DFT results

DFT (r2SCAN) predicts that an O atom (bonded to 2 In, 1 Ga and 1 Zn; 3.18 Å from the defect) at an O vacancy (charge +2; the missing O was bonded to 2 In and 2 Ga; nearest metals In at 2.2 Å, Ga at 2.3 Å, Ga at 2.4 Å, In at 2.7 Å and Ga at 3.3 Å) in amorphous InGaZnO4 (remark: not checked against measurements; a learned potential made the glass; without the cell's charged background, about 0.2 eV higher per unit of positive charge; with the core hole its sign may differ) has an initial-state O 1s core-level binding energy shift relative to the O average in the defect-free film of 0.29 eV and an initial-state chemical shift of the O 1s XPS binding energy from the same atom's defect-free value of 0.22 eV.

DFT (r2SCAN) predicts that an O atom (bonded to 1 In and 2 Ga; 3.41 Å from the defect) at interstitial H (charge +1; as a hydroxyl; nearest metals In at 2.5 Å, Ga at 2.7 Å, In at 2.7 Å, In at 2.8 Å and Ga at 2.9 Å) in amorphous InGaO_x (In/Ga = 1/1) (remark: not checked against measurements; a learned potential made the glass; without the cell's charged background, about 0.2 eV higher per unit of positive charge; with the core hole its sign may differ) has an initial-state O 1s core-level binding energy shift relative to the O average in the defect-free film of -0.24 eV and an initial-state chemical shift of the O 1s XPS binding energy from the same atom's defect-free value of 0.24 eV.

DFT (r2SCAN) gives an O atom (of a hydroxyl; neighbours Ga at 2.09 Å (which has 5 O), In at 2.13 Å (6 O), In at 2.48 Å (5 O); H at 0.964 Å; 0.96 Å from the defect) at interstitial H (charge -1; as a hydroxyl; nearest metals Ga at 2.3 Å, Ga at 2.4 Å, In at 2.5 Å, Ga at 2.6 Å and In at 2.9 Å) in amorphous mixed oxide of indium, gallium and zinc in the atomic proportions 1:2:1 (remark: not checked against measurements; a learned potential made the glass; metals trap two of the electrons, and in HSE06 such forms are almost never as stable as charge +1; includes a lasting rearrangement of the glass; without the cell's charged background, about 0.2 eV higher per unit of positive charge; with the core hole its sign may differ) an initial-state O 1s core-level binding energy shift relative to the O average in the defect-free film of 0.37 eV and an initial-state chemical shift of the O 1s XPS binding energy from the same atom's defect-free value of 0.91 eV.

DFT (r2SCAN) predicts that an O atom (bonded to 2 Ga and 2 Zn; 2.94 Å from the defect) at an O vacancy holding one H (charge +1; as H on metal; the missing O was bonded to 1 Ga and 2 Zn; nearest metals Zn at 1.7 Å, Zn at 2.0 Å, Ga at 2.9 Å, Ga at 3.0 Å and Ga at 3.4 Å) in amorphous GaZnO_x (Ga/Zn = 1/1) (remark: not checked against measurements; a learned potential made the glass; without the cell's charged background, about 0.2 eV higher per unit of positive charge; with the core hole its sign may differ) has an initial-state O 1s core-level binding energy shift relative to the O average in the defect-free film of 0.89 eV and an initial-state chemical shift of the O 1s XPS binding energy from the same atom's defect-free value of 0.01 eV.

DFT (r2SCAN) gives an O atom (bonded to 2 Ga and 2 Zn; 3.25 Å from the defect) at an O vacancy holding one H (charge -1; as H on metal; the missing O was bonded to 2 Ga and 2 Zn; nearest metals Ga at 1.8 Å, Zn at 2.2 Å, Ga at 2.4 Å, Zn at 3.3 Å and Ga at 3.6 Å) in amorphous mixed oxide of indium, gallium and zinc in the atomic proportions 1:3:2 (remark: not checked against measurements; a learned potential made the glass; metals trap two of the electrons, and in HSE06 such forms are almost never as stable as charge +1; without the cell's charged background, about 0.2 eV higher per unit of positive charge; with the core hole its sign may differ) an initial-state O 1s core-level binding energy shift relative to the O average in the defect-free film of 0.28 eV and an initial-state chemical shift of the O 1s XPS binding energy from the same atom's defect-free value of -0.13 eV.

DFT (r2SCAN) gives an O atom (bonded to 2 In and 2 Ga; 3.51 Å from the defect) at an O vacancy (charge +2; the missing O was bonded to 4 In; nearest metals In at 2.2 Å, In at 2.4 Å, In at 2.6 Å, In at 2.7 Å and In at 3.5 Å) in amorphous In-Ga oxide (In:Ga = 2:1) (remark: not checked against measurements; a learned potential made the glass; without the cell's charged background, about 0.2 eV higher per unit of positive charge; with the core hole its sign may differ) an initial-state O 1s core-level binding energy shift relative to the O average in the defect-free film of 0.40 eV and an initial-state chemical shift of the O 1s XPS binding energy from the same atom's defect-free value of 0.01 eV.

DFT (r2SCAN) predicts that an O atom (neighbours Ga at 1.81 Å (which has 4 O), Zn at 1.89 Å (4 O), Zn at 1.93 Å (3 O); 3.2 Å from the defect) at an O vacancy holding one H (charge -1; as H on metal; the missing O was bonded to 1 Ga and 3 Zn; nearest metals Zn at 1.7 Å, Ga at 1.8 Å, Zn at 2.1 Å, Zn at 2.1 Å and Ga at 3.4 Å) in amorphous mixed oxide of indium, gallium and zinc in the atomic proportions 1:3:6 (remark: not checked against measurements; a learned potential made the glass; it may ionize in a larger cell; metals trap two of the electrons, and in HSE06 such forms are almost never as stable as charge +1; without the cell's charged background, about 0.2 eV higher per unit of positive charge; with the core hole its sign may differ) has an initial-state O 1s core-level binding energy shift relative to the O average in the defect-free film of -0.40 eV and an initial-state chemical shift of the O 1s XPS binding energy from the same atom's defect-free value of -0.42 eV.

DFT (r2SCAN) gives an O atom (bonded to 3 Ga; 2.92 Å from the defect) at an O vacancy holding one H (charge +1; as H on metal; the missing O was bonded to 2 Ga and 1 Zn; nearest metals Ga at 1.6 Å, Zn at 2.3 Å, Ga at 2.8 Å, Ga at 2.8 Å and Ga at 3.2 Å) in amorphous GaZnO_x (Ga/Zn = 5/1) (remark: not checked against measurements; a learned potential made the glass; without the cell's charged background, about 0.2 eV higher per unit of positive charge; with the core hole its sign may differ) an initial-state O 1s core-level binding energy shift relative to the O average in the defect-free film of 0.63 eV and an initial-state chemical shift of the O 1s XPS binding energy from the same atom's defect-free value of 0.12 eV.

DFT (r2SCAN) gives an O atom (bonded to 4 In; 2.43 Å from the defect) at interstitial H (charge -1; as a hydroxyl; nearest metals Zn at 2.5 Å, In at 2.6 Å, In at 2.6 Å, Zn at 2.7 Å and In at 2.9 Å) in amorphous InZnO_x (In/Zn = 2/1) (remark: not checked against measurements; a learned potential made the glass; it may ionize in a larger cell; metals trap two of the electrons, and in HSE06 such forms are almost never as stable as charge +1; includes a lasting rearrangement of the glass; without the cell's charged background, about 0.2 eV higher per unit of positive charge; with the core hole its sign may differ) an initial-state O 1s core-level binding energy shift relative to the O average in the defect-free film of -0.41 eV and an initial-state chemical shift of the O 1s XPS binding energy from the same atom's defect-free value of 0.09 eV.

DFT (r2SCAN) gives an O atom (bonded to 2 In and 1 Zn; to 2 In and 2 Zn without the defect; 2.79 Å from the defect) at an O vacancy holding one H (charge -1; as H on metal; the missing O was bonded to 2 In and 2 Zn; nearest metals In at 1.7 Å, In at 2.0 Å, Zn at 2.3 Å, Zn at 2.9 Å and Ga at 3.6 Å) in amorphous mixed oxide of indium, gallium and zinc in the atomic proportions 5:1:3 (remark: not checked against measurements; a learned potential made the glass; it may ionize in a larger cell; metals trap two of the electrons, and in HSE06 such forms are almost never as stable as charge +1; without the cell's charged background, about 0.2 eV higher per unit of positive charge; with the core hole its sign may differ) an initial-state O 1s core-level binding energy shift relative to the O average in the defect-free film of -0.27 eV and an initial-state chemical shift of the O 1s XPS binding energy from the same atom's defect-free value of -0.20 eV.

DFT (r2SCAN) predicts that an O atom (bonded to 4 In; 3.91 Å from the defect) at interstitial H (charge -1; as a hydroxyl; nearest metals Ga at 2.4 Å, In at 2.5 Å, In at 2.8 Å, In at 3.0 Å and In at 3.6 Å) in amorphous mixed oxide of indium, gallium and zinc in the atomic proportions 3:2:1 (remark: not checked against measurements; a learned potential made the glass; it may ionize in a larger cell; metals trap two of the electrons, and in HSE06 such forms are almost never as stable as charge +1; without the cell's charged background, about 0.2 eV higher per unit of positive charge; with the core hole its sign may differ) has an initial-state O 1s core-level binding energy shift relative to the O average in the defect-free film of 0.10 eV and an initial-state chemical shift of the O 1s XPS binding energy from the same atom's defect-free value of 0.12 eV.

DFT (r2SCAN) gives an O atom (bonded to 2 In and 1 Ga; to 3 In and 1 Ga without the defect; 2.55 Å from the defect) at an O vacancy (charge +2; the missing O was bonded to 3 In and 1 Ga; nearest metals In at 2.3 Å, In at 2.3 Å, Ga at 2.5 Å, In at 2.9 Å and Ga at 3.6 Å) in amorphous InGaO_x (In/Ga = 1/2) (remark: not checked against measurements; a learned potential made the glass; includes a lasting rearrangement of the glass; without the cell's charged background, about 0.2 eV higher per unit of positive charge; with the core hole its sign may differ) an initial-state O 1s core-level binding energy shift relative to the O average in the defect-free film of 0.01 eV and an initial-state chemical shift of the O 1s XPS binding energy from the same atom's defect-free value of 0.33 eV.